Calculated properties

- In9 La11 Ni4 (space group Cmmm), r2SCAN structure, axes c < a < b: LAK mean Fermi velocity v_F 3.37 ×10⁵ m/s
- reaction IrCp(CO)2(g) + 1/4 CH3OH(g) → Ir(s) + CpH(g) + 9/4 CO(g): ωB97M-V with measured sublimation enthalpies (remark: this method missed its lab check) ΔH_rxn(298 K) 0.97 eV
- reaction SiCH3* → CH3* + Si* on Si-terminated C54-TiSi2(111): RPBE//rev-vdW-DF2 (remark: the surface itself rearranges) barrier height from the adsorbed reactant to the transition state 1.27 eV
- dissociation of SiHFBr2 into SiHBr2 and F in the gas phase: B2GP-PLYP-D3(BJ)//ωB97X-D3(BJ) (remark: not checked against measurements) ΔE_diss(0 K) 6.43 eV
- ScAl (space group Pm-3m), interstitial Cl, most stable site, Cl next to 2 Al and 4 Sc, Cl taken from HCl with release of H2: r2SCAN (remark: not checked against measurements) solution energy without ZPE correction 1.82 eV, ZPE-corrected solution energy 1.83 eV
- gaseous bis(cyclopentadienyl)dimethylzirconium (ZrCp2Me2), C atom (bonded to 3 H and Zr; one of 2 alike), isolated molecule: r²SCAN+rVV10 d_min(C–H) 1.09 angstrom, d_max(C–H) 1.10 angstrom, carbon–zirconium bond length 2.27 angstrom
- CsCl-type RuAl bicrystal with Mg-for-Ru substitution at its Σ5 (310)[001] symmetric tilt boundary, 3.55 solute atoms per nm²: r²SCAN + Landauer transport (remark: this method missed its lab check on pure metals' clean boundaries; may not be converged) segregation-induced change in GB specific resistance -0.23 fΩ m², resistance-area product 2.16 fΩ m², mean electron reflection probability 73.9 %, conductance per area from the Landauer formula 0.3419 ×10¹⁵ S/m²
- SiH2OC(CH3)(CHC(CH3)(O)) adsorbed on Si-terminated CoSi2(111): r²SCAN+rVV10//rev-vdW-DF2 (remark: the same calculation in rev-vdW-DF2 missed its lab check) formation energy relative to CH4(g), H2O(g), SiH4(g) and H2(g) 3.39 eV
- gaseous Zr(MeCp)(OMe), name: methoxo(methylcyclopentadienyl)zirconium: B2GP-PLYP-D3(BJ)//ωB97X-D3(BJ) (remark: not checked against measurements) ionisation energy (vertical) 5.63 eV, adiabatic ionization energy 5.59 eV, EA (vertical) 0.11 eV
- As1 Ni1 Pd1 (space group P-62m), r2SCAN structure: r²SCAN + Boltzmann transport with a constant mean free path (remark: not checked against measurements) transverse orbital magnetoresistance ratio averaged over three axes for field times mean free path of 100 T nm 2.2 %, transverse orbital magnetoresistance ratio averaged over three axes for field times mean free path of 1000 T nm 50 %, three-axis-averaged longitudinal orbital magnetoresistance at Bλ = 100 T·nm 0.95 %, three-axis-averaged longitudinal orbital magnetoresistance at Bλ = 1000 T·nm 18 %
- H-passivated Si(001)-(2×1) with rebonded SB step edges, reaction H* + H* → H2(g) (recombinative desorption) at two neighbouring rebonded atoms at a step's foot (Ge-H and Ge-H), 4.73 nm² cell: transition-state theory on rev-vdW-DF2//r²SCAN+rVV10 (remark: r2SCAN+rVV10 missed its lab check on barriers) log10(k/s⁻¹) at 400 °C 4.6, log10(k/s⁻¹) at 600 °C 6.9, log10(k/s⁻¹) at 800 °C 8.3, log10(k/s⁻¹) at 1000 °C 9.3
- N2 O1 Si2 (space group Cmc21), fluorine–oxygen complex (FO–ON), charge -2: r2SCAN N Bader charge (one atom, 3.6 Å from the defect center) -2.33 e
- the reaction 4 CoAl(s) + Co(iPr-amd)2(g) → 4 AlN(s) + 5 Co(s) + 15/2 C(s) + 17/2 CH4(g), iPr-amd: N,N'-diisopropylacetamidinate: r²SCAN+rVV10//rev-vdW-DF2 (remark: this method missed its lab check, putting depositions too far uphill) electronic reaction energy ΔE_r -13.03 eV, Gibbs free energy of reaction at 200 °C and 1 bar partial pressure of each gas -18.20 eV, Gibbs free energy of reaction at 300 °C and 1 bar partial pressure of each gas -19.11 eV, Gibbs free energy of reaction at 400 °C and 1 bar partial pressure of each gas -20.00 eV
- (N2)_i in a-InGaO (In:Ga = 1:2), at a site beside a void where it rests at charge 0 as an N2 molecule, with N bonded to In at 2.56 Å, and N bonded to no metal, Fermi level at the conduction band minimum, against N2 gas: DD-PBE0 (remark: a learned potential made the glass; not checked against measurements; without dispersion; one site in one model) formation energy in charge state 0 1.87 eV
- alpha-Al2O3 (space group R-3c), germanium–vacancy complex (GeAl–VAl), charge +1, spin 3/2, about C3 symmetry, nucleus: Al with 6 O at 1.84 to 1.99 Å, 1.87 Å from the atom with the most spin, mean of 3 alike: HSE06 (remark: a state with opposed spins is lower; the ground state is unsure; the isotropic part lacks core polarization) ²⁷Al Fermi contact coupling A_iso -6.57 MHz, ²⁷Al dipolar hyperfine coupling b (A_∥ = a_iso + 2b) 0.43 MHz
- AlN(0001), with NH2 on three in four of the top Al atoms and NH3 on the rest, reaction Ru(chd)(CO)3 → Ru(chd)(CO)2* + CO (Ru(chd)(CO)3 = tricarbonyl(1,3-cyclohexadiene)ruthenium), 1.00 nm² cell: ωB97M-V//r²SCAN+rVV10 (remark: r2SCAN+rVV10 missed its lab check on barriers; the polar slab has an unscreened field) activation energy E_a referenced to the adsorbed state 2.03 eV, TS energy relative to separated reactants 1.34 eV
- amorphous In-Ga oxide (In:Ga = 1:5), Ga atom (bonded to 4 O; 3.09 Å from the defect) at an O vacancy (charge 0; the missing O was bonded to 2 In and 2 Ga; nearest metals In at 2.0 Å, In at 2.0 Å, Ga at 2.1 Å, Ga at 2.5 Å and Ga at 3.1 Å): HSE06 on r²SCAN geometries (remark: such values missed their lab check; a learned potential made the glass) ⁷¹Ga C_Q -4.8 MHz
- bare W(110), reaction MoCp2H2 → MoC10H10* + H* + H* (in which further bonds part too; MoCp2H2 = bis(cyclopentadienyl)dihydridomolybdenum), 1.13 nm² cell: rev-vdW-DF2//r²SCAN+rVV10 (remark: not checked against measurements; other bonds change too; the path is probably at a poor site) adsorbed-product state energy with respect to the isolated reactants -3.88 eV
- the gas-phase dissociation TiClBr⁻ → TiCl⁻ + Br: ωB97M-V//ωB97X-D3(BJ) (remark: not checked against measurements; a ground state's spin is unsure; the ion may have a lower form) D(0 K) 4.45 eV
- bond cleavage in SiH2CH3* to yield CH3* and SiH2* on the Si-terminated TiSi(210) slab (bulk cell with b < c < a): harmonic transition-state theory on r²SCAN+rVV10//rev-vdW-DF2 (remark: the same calculation in rev-vdW-DF2 missed its lab check on barriers) log10 of the forward rate coefficient in s⁻¹ at 200 °C -1.8, log10 of the forward rate coefficient in s⁻¹ at 300 °C 0.7, log10 of the forward rate coefficient in s⁻¹ at 400 °C 2.6, log10 of the reverse rate constant in s⁻¹ at 300 °C, per site at unit coverages 6.9
- InGaZnO4 in the amorphous state, Zn atom (neighbours O at 1.90, 1.90 and 1.92 Å; H at 1.71 Å; nearest metal Ga at 3.12 Å; 1.71 Å from the defect) at interstitial H (charge 0; as H on metal; nearest metals Zn at 1.7 Å, Zn at 2.0 Å, Ga at 2.7 Å, Zn at 2.9 Å and In at 3.2 Å): HSE06 on r²SCAN geometries (remark: a learned potential made the glass; this form is never the stable one in HSE06) s-orbital spin population in the atom's PAW sphere -0.008 electrons, l = 1 projected spin population in the atom's PAW augmentation sphere 0.022 electrons, local d spin magnetization in the PAW sphere 0.060 electrons
- the reaction CHCCHC* → CCHC* + CH* on Rh(111): harmonic transition-state theory on rev-vdW-DF2 (remark: this method missed its lab check on barriers; a much lower path may exist) log10 of the forward rate coefficient in s⁻¹ at 200 °C -0.7, log10 of the forward rate coefficient in s⁻¹ at 300 °C 1.7, log10 of the forward rate coefficient in s⁻¹ at 400 °C 3.3, log10 of the reverse rate constant in s⁻¹ at 300 °C, per site at unit coverages 2.0
- TiC (space group Fm-3m), (311) surface, 15.7 Å slab, relaxed in the 1×1 cell, cut between atomic planes 0.65 Å apart, with C outermost on one side and Ti on the other, on the side cut with Ti outermost, for the C atom 0.44 Å below the outermost atom: r2SCAN (remark: may depend on the slab's thickness; r2SCAN probably overstates the clean faces' magnetism) outward relaxation relative to the bulk-terminated position 0.05 angstrom, displacement parallel to the surface from the ideal bulk site 0.02 angstrom, Bader charge -1.83 e, d_min(C-Ti) 2.029 angstrom, local magnetic moment 0.04 μ_B
- gas-phase dissociative electron attachment e⁻ + InMe2(iPr) → InMe2 + iPr⁻: B2GP-PLYP-D3(BJ)//ωB97X-D3(BJ) (remark: not checked against measurements) thermochemical threshold at 0 K 2.60 eV
- 4H-SiC with SiO2 films on its polar faces (model 3), C atom (bonded to 4 Si at 1.90 to 1.96 Å; 1.9 Å from the defect's centre; 1.2 Å into the 4H-SiC from the interface at the Si face (0001) of 4H-SiC) at a Si dangling bond (backed by three C) (charge 0; spin moment 1 μB; 0.7 Å into the 4H-SiC from the interface at the Si face (0001) of 4H-SiC) in a stack: PBEsol ΔSCF on HSE06 geometries (remark: atoms' shifts narrowly missed their lab check; one small model of the interface) initial-state contribution to the C 1s core-level shift relative to the mean line position inside defect-free 4H-SiC 0.45 eV, C 1s CLS, final-state part (ref. mean line inside defect-free 4H-SiC) -0.03 eV
- β-Si3N4(0001) with 6.0 OH/nm² and 6.0 NH/nm², reaction O-H* + MoO2(acac)2 → O-MoO2(acac)* + Hacac (MoO2(acac)2 = bis(acetylacetonato)dioxomolybdenum), 1.50 nm² cell: rev-vdW-DF2//r²SCAN+rVV10 (remark: not checked against measurements; the slab has a lower form) adsorbed-product state energy with respect to the isolated reactants -0.85 eV, reaction energy including product desorption, relative to the separated reactants -0.28 eV, product desorption energy 0.57 eV
- one Bi atom on a free-standing trigonal-prismatic (1H) NbS2 monolayer missing one S atom from its upper face, at the transition state for passing through: rev-vdW-DF2 energy required to deform the sheet 5.58 eV
- aqueous cleavage of the Sb-O bond of Sb(OH)2-OSb(OH)2 (a cluster model of the native oxide of a III-V compound of Sb) by HF2⁻, 3 further explicit waters, etchant at 1 mol/L, an alternative to the lowest path found, associative path: ωB97M-V/SMD//B3LYP-D4 (remark: this method missed its lab check; rough, as a constrained structure stands in for a saddle) effective activation Gibbs energy at 25 °C (maximum rise above the lowest preceding minimum, reactants included) 34.5 kJ/mol
- SiCl2 adsorbed on hydroxylated m-HfO2(-111), 2.3 terminal + 2.3 bridging OH nm⁻², coverage 0.76 per nm², intact: ωB97M-V//r²SCAN+rVV10 (remark: not checked against measurements; at best metastable, as a reacted form is lower in r2SCAN+rVV10) adsorption energy, defined as E(adsorbate/surface) − E(surface) − E(free adsorbate) -1.73 eV
- N1 Ta1 (space group P-6m2), freestanding 0.43-nm-thick (0001)-oriented thin film, 3 atomic layers, both faces Ta-terminated: RPBE on rescaled r²SCAN geometries (remark: this method missed its lab check on elements' work functions) electron work function 4.79 eV
- 4H-SiC, fluorine–fluorine complex (F_C–F_i), 4H polytype, charge +1, spin 1/2, on the quasi-cubic site of C, about C1 symmetry, nucleus: Si with 4 C at 1.89 to 1.91 Å, 3.26 Å from the atom with the most spin: PBEsol on HSE06 geometries (remark: probably depends on the cell's size) integrated spin magnetization in the atom's Voronoi volume 0.017 electrons
- w-GaN:La with La at 16.7% of cation sites, (0001) film at -1% biaxial strain, one quasi-random Ga40La8N48 cell, uniform polarization reversal through the layered hexagonal structure: r²SCAN+rVV10 mean distance moved by the anions relative to the cations 1.323 angstrom, effective charge per anion over the polarization reversal path -2.94 e